Crystal	Symmetry	Theory	Result
NiAlGe	I4/mmm, No. 139	DFT (r2SCAN)	formation enthalpy -0.32 eV per atom
CoTi4S8	C2/m	DFT (r2SCAN)	atomic volume 17.7 Å³/atom